DFT results

The reaction HfCp(OMe)3 → Hf(C5H5)(OMe)2* + OMe* (HfCp(OMe)3 = (cyclopentadienyl)trimethoxohafnium) at a full inhibitor layer of acetylacetone (enol) (bound by Hacac → C5H7O2* + ½ H2; 2.7 per nm²), less one molecule per cell, on bare Cu(111) (1.48 nm² cell, gas at 10 Pa) was studied in transition-state theory on r2SCAN+rVV10 (remark: not checked against measurements; a lower path may exist; the inhibitors move aside, over an unknown barrier; the product can fall back, so it assumes a further step that takes 1 s; with estimated vibrations), where its log10(r_net / s⁻¹) per site at 150 °C, competing reactions neglected equals -12.2, its log10(r_net / s⁻¹) per site at 250 °C, competing reactions neglected equals -13.0 and its log10(r_net / s⁻¹) per site at 350 °C, competing reactions neglected equals -13.5.